First-principles data

With r²SCAN+rVV10, we obtain for O-covered Rh(100) at a coverage of 10.5 O atoms/nm², starting from the clean surface (cell area 1.15 nm²) (remark: a rebuilt layer, which a real surface needn't reach; its electronic state is in doubt; this method missed its lab check on level shifts) a work function of 6.25 eV and a change in work function from the unmodified surface of 1.05 eV.
Calculations on gaseous MnMe(CO)3⁻ (doublet, anion of: tricarbonyl(methyl)manganese) with ωB97X-D3(BJ) yield a Hirshfeld charge on the Mn atom of 0.00 e, a Hirshfeld charge on the methyl ligand of -0.33 e, a least positive Hirshfeld charge on one carbonyl ligand of -0.24 e, a most positive Hirshfeld charge on one carbonyl ligand of -0.22 e, a Hirshfeld spin population on the Mn atom of 0.90 and a Hirshfeld spin population on the methyl ligand of 0.04.
Calculations on an In atom (neighbours O at 2.05, 2.06, 2.15 and 2.26 Å; H at 1.87 Å; nearest metal Ga at 3.10 Å; 1.87 Å from the defect) at an O vacancy holding two H (charge +1; as two H on metals; the missing O was bonded to 2 In, 1 Ga and 1 Zn; nearest metals In at 2.1 Å, Zn at 2.2 Å, Ga at 2.3 Å, In at 2.7 Å and Zn at 3.1 Å) in amorphous InGaZnO4 with HSE06 on r²SCAN geometries (remark: a learned potential made the glass; the structure isn't a minimum in HSE06; this method's Ga and In couplings were 30 to 70% too small in two measured radicals; the isotropic part lacks core polarization; this form is never the stable one in HSE06) yield an isotropic ¹¹⁵In hyperfine coupling of 77.4 MHz, a principal ¹¹⁵In hyperfine value (smallest in size) of 71.3 MHz, a principal ¹¹⁵In hyperfine value (middle in size) of 71.5 MHz and a principal ¹¹⁵In hyperfine value (largest in size) of 89.6 MHz.
Calculations on the reaction RuO4 → RuO3* + O* at a full inhibitor layer of pyridine (bound by pyridine → pyridine*; 2.5 per nm²), less one molecule per cell, on clean Ru(0001) surface (in-plane cell area 1.57 nm², pressure of the gas 10 Pa) with transition-state theory on r²SCAN+rVV10 (remark: not checked against measurements; from a constrained structure, not a true saddle; with estimated vibrations) yield a log10 of the net rate per site in s⁻¹, ignoring competing reactions (150 °C) of 4.3, a log10 of the net rate per site in s⁻¹, ignoring competing reactions (250 °C) of 4.3 and a log10 of the net rate per site in s⁻¹, ignoring competing reactions (350 °C) of 4.2.